## surface reaction CH3CH2I_ads → C2H5_ads + I_ads on Mo(110) with 10.7 × 10¹⁴ cm⁻² of preadsorbed O, 1.12 nm² of surface per periodic cell
rev-vdW-DF2 results
remark: this method missed its lab check on clean surfaces' barriers; the layer has a lower arrangement that the search missed; the barrier may be too high, as the path starts above the reactants' lowest state; the layer rearranges into a higher form than its reference, and a lower one may exist; any barrier to entering the layer is left out
TS energy vs. gas-phase reactant: -0.30 eV

## non-crystalline In-Zn oxide of metal composition In:Zn = 1:3, O atom (bonded to 1 In and 3 Zn; 3.18 Å from the defect) at interstitial H (charge -1; as H on metal; nearest metals Zn at 1.7 Å, In at 1.9 Å, Zn at 2.2 Å, In at 2.5 Å and Zn at 2.9 Å)
DFT-r2SCAN results
remark: such values missed their lab check; a learned potential made the glass; usually not the lowest form at this charge
¹⁷O quadrupole coupling C_Q (eQV_zz/h): 3.30 MHz
EFG asymmetry parameter η: 0.47

## monoclinic ZrO2 in P21/c, Pd on Zr's site, net spin 1 μB at charge -3 and 0 μB at charge -4
DD-r2SCAN results
remark: it has rearranged away from the named sites; a lower electronic state was found; one vibration describes it poorly; the host also self-traps holes; such barriers missed their lab check, and real ones can be far lower
Marcus activation energy for hole capture by the defect in charge state -4: 1.43 eV

## SiO2(101) (α-cristobalite, single SiOH: 4.9 nm⁻²), Cl atom (in Cl2Hf; bonded to Hf; accepting an H bond from O; one of 2 alike) of the adsorbed product of the step O-HfCl3* + H → O-HfCl2* + HCl (earlier: HfCl4 binds at O-H and loses Cl as HCl), surface coverage 0.61 nm⁻²
PBEsol ΔSCF on r2SCAN+rVV10 geometries results
remark: its lab check passed, but had no case like this; the product may have lower forms
Cl 2p3/2 BE (vs. E_vac of the adsorbate-free surface, one-point calibration to experiment): 204.40 eV

## fluorinated tetragonal (rutile) SnO2(110) with surface densities of 4.7 nm⁻² terminal F and 4.7 nm⁻² bridging F, etch step *SnF2 + HCl(g) → *SnF2-Cl + H (on 1 O) (HCl splitting its H-Cl bond), Sn site with starting neighbours O 2.02, O 2.02, O 2.03, O 2.03, F 2.08, F 2.08 Å, cell area 1.29 nm²
HSE06-D3(BJ)//r2SCAN+rVV10 results
remark: not checked against measurements; may be too low, as electrons may enter the slab's coarsely sampled conduction band; sensitive to the slab's thickness
reactant adsorption energy (negative if bound): -0.33 eV

## initially bare In0.5Ga0.5As(110), after adsorbing 4.1 Cl per nm², reaction 1/2 Cl2(g) → Cl(surface), 1.46 nm² cell
r2SCAN+rVV10 results
remark: this method missed its lab check on metals; a rebuilt layer, which a real surface needn't reach; the alloy is an ordered stand-in
ΔEr averaged over coverage from 0 to this value: -1.91 eV
mean energy of reaction for raising the coverage from 2.7 per nm² to this value: -1.67 eV

## β-trisilicon tetranitride, O on the N site next to a missing N atom, on N bonded to 3 Si at 1.73 Å on average and N bonded to 3 Si at 1.74 Å on average, magnetization 1 μB per cell at charge -1 and 0 μB per cell at charge -2
DFT-HSE06 results
remark: from an extrapolated curve; such barriers missed their lab check, and real ones can be far lower
electron capture barrier Eb (classical, CCD, initial charge state q = -1): 0.22 eV
classical barrier for hole capture at charge state -2 (configuration-coordinate diagram): 2.39 eV

## gaseous SiF3(hmds), name: (bis(trimethylsilyl)amino)trifluorosilane
binary-encounter-Bethe (BEB) theory on G0W0 levels//ωB97X-D3(BJ) results
remark: not checked against measurements
electron-impact total ionization cross section (TICS) at 70 eV: 32.0 Å²
electron-impact total ionization cross section (TICS) at 100 eV: 31.5 Å²
electron-impact total ionization cross section (TICS) at 200 eV: 25.5 Å²
electron-impact total ionization cross section (TICS) at 500 eV: 15.2 Å²
electron-impact total ionization cross section (TICS) at 1000 eV: 9.25 Å²

## low-density amorphous InGaZnO4 (5.53 g/cm³), O atom (neighbours Zn at 1.89 Å (which has 4 O), In at 2.08 Å (6 O), In at 2.10 Å (5 O); 2.71 Å from the defect) at an O vacancy with one H 2.1 Å away (charge 0; as H on metal; the missing O was bonded to 2 In and 1 Zn; the metals nearest to the vacant site are In at 2.1 Å, In at 2.1 Å, Zn at 2.4 Å, Zn at 3.6 Å and Zn at 3.6 Å)
DFT-r2SCAN results
remark: a learned potential made the glass; the structure isn't a minimum in HSE06; it may ionize in a larger cell; this form is never the stable one in HSE06
integrated s spin density within the atom's PAW sphere: 0.004 electrons
p contribution to the atom's net spin in its projector augmented-wave (PAW) sphere: 0.035 electrons

## iridium monosilicide (IrSi) in Pnma, No. 62, dissolved Cd, chemical potentials bounded by the elemental phases or spontaneous vacancy formation, competing compounds not considered
DFT-r2SCAN results
remark: not checked against measurements
equilibrium activation energy for diffusion by the interstitial mechanism, relative to its most stable site (Ir-rich limit): 3.86 eV
equilibrium activation energy for diffusion by the interstitial mechanism, relative to its most stable site (Si-rich limit): 4.86 eV

## gas-phase conversion of Co(CH2CHCH2)(CO)3 to Co(OOH)(CO)3 via protonolysis by H2O2 with release of CH3CHCH2
r2SCAN-D4//ωB97X-D3(BJ) results
remark: the same calculation in ωB97M-V missed its lab check on transition metals' reaction enthalpies
enthalpy change from reactants to products at 298 K: 59.9 kJ mol⁻¹

## HCN on the (100) surface of rhodium
rev-vdW-DF2 results
remark: this method missed its lab check
adsorption energy E_ads (negative = bound): -2.20 eV
energy of formation from CH4(g), NH3(g) and H2(g): 1.01 eV